DFT results

formula  symmetry  functional  net moment [μB/atom]
KZn4SbP2  R-3m  PBE  0.00
Lu3Y2P4  R-3m  r²SCAN+rVV10  0.00
KLiMnS2  I-4m2  r2SCAN  0.00
CuCoF6  P21/c  r²SCAN+U  0.00